{"formula": "MgRu4Ta3", "sg": "Pmmm", "xc": "DFT-r2SCAN", "Ta-5d N(EF) per eV per Ta atom": 0.40, "Ru-4d N(EF) per eV per Ru atom": 0.40}
{"formula": "Br6NaRuTl", "sg": "C2", "xc": "DFT-HSE06", "theoretical minimum direct band gap [eV]": 1.26}
{"formula": "CaMgInGa", "sg": "F-43m", "xc": "DFT-r2SCAN", "mean Bader charge on calcium atoms [e]": 1.27, "mean Bader charge on magnesium atoms [e]": 1.45, "mean Bader charge on indium atoms [e]": -1.46, "mean Bader charge on gallium atoms [e]": -1.26}
{"formula": "Ba2SbTe5", "sg": "I4mm", "xc": "r2SCAN+rVV10", "bare Drude plasma energy [eV]": 4.23, "lowest bare plasma energy over all polarisations [eV]": 1.07, "lowest-energy plasmon [eV]": 12.86, "solar absorptivity of the opaque material [%]": 53, "T_lum (film thickness 10 nm) [%]": 56, "width of the photon-energy range with hyperbolic dispersion [eV]": 1.08}